Compound & System & Functional & Remark & Result \\
\hline
reaction Sc(MeCp)3(g) + SiH4(g) → ScSi(s) + 3 cyclo[C(CH2)CHCHCHCH](g) + 7/2 H2(g) & - & CCSD(T) with measured sublimation enthalpies and rev-vdW-DF2's formation energy of the solid & - & ΔH$_{rxn}$(298 K) 5.25 eV \\
unmodified tungsten (110) & ordered monolayer of the carboxylic acid C12H25NO2 (R-COOH → RCOO* + ½ H2, R = 11-aminoundecyl), Γ = 4.72 molecules nm⁻², 1/cell & BEEF-vdW on rev-vdW-DF2 geometries & this kind of calculation missed its lab check; such changes were mostly too negative; a carboxylate has bent over, and binds through its carbon too & work function difference (coated minus uncoated) -1.82 eV \\